Calculated properties

NbNiAs [Pnma] | DFT-r2SCAN | mean ε2 of the transitions between bands from 800 to 2500 nm: 41.1 | mean absorption of a small sphere in water from 700 to 1350 nm: 4.9 μm² per μm³ | mean absorption of a small sphere in water from 400 to 700 nm: 12.0 μm² per μm³